{"compound": "Li₂BaMg₂Ge₂", "space_group": "No. 166", "method": "PBE", "density [g/cm³]": 3.55, "energy above competing phases [meV/atom]": -9, "cohesive energy [eV/atom]": 2.67, "states at Fermi level [per eV per atom]": 0.12}